Simulation summary

Calculations on the V_Ta^{×} defect (site 2 of 4) in trigonal Ta4NbCN4 in P3m1, No. 156 (supercell size: 40 atoms) with DFT-r2SCAN yield a density of states within about 0.4 eV of the Fermi level of 0.327 states/eV per atom.
With PBEsol+SOC, we obtain for Ta3Si5C8 in P3m1 a density of states within about 0.4 eV of the Fermi level of 0.312 states/eV per atom.
With r²SCAN+D3(BJ), we obtain for the V_S^{×} defect (site 5 of 5) in monoclinic TaW3S5Se3 in Pm, No. 6 (supercell size: 24 atoms) (remark: doubtful: the average over energy may be far from the value at the Fermi level itself, and can even change the other way) a density of states within about 0.4 eV of the Fermi level of 0.129 states/eV per atom.
With DFT-r2SCAN, we obtain for W substituting for V in VIr6Rh in P4/mmm (1 in 4) a density of states within about 0.4 eV of the Fermi level of 0.880 states/eV per atom.